{"formula": "Na2KPO4", "sg": "I-42m", "xc": "r²SCAN", "clamped-ion permittivity ε∞ computed with the r2SCAN functional": 2.30}
{"formula": "FeC2N2", "sg": "P-31m", "xc": "r²SCAN", "calculated band gap [eV]": 1.1}
{"formula": "B2AsP", "sg": "I-42d", "xc": "HSE", "net magnetization [μ_B/atom]": 0.0}
{"formula": "OsSc2Gd2Cl4", "sg": "C2/c", "xc": "r²SCAN", "max. atomic moment [Bohr magnetons]": 7.08, "magnetization [T]": 0.00, "ferromagnetic stabilization energy relative to the lowest competing magnetic order [meV per magnetic atom]": -9}
{"formula": "GaCs2H3", "sg": "P-3m1", "xc": "HSEsol", "formation energy per atom [eV atom⁻¹]": -0.2}
{"formula": "Ta2Cr3Si", "sg": "P63/mmc", "xc": "r²SCAN", "G [GPa]": 148, "Young modulus [GPa]": 372}
{"formula": "CuNa4F6", "sg": "P-1", "xc": "r²SCAN", "formation energy per atom [eV atom⁻¹]": -2.6}
{"formula": "W2OsB", "sg": "Pnma", "xc": "r²SCAN", "net magnetization [μ_B/atom]": 0.0}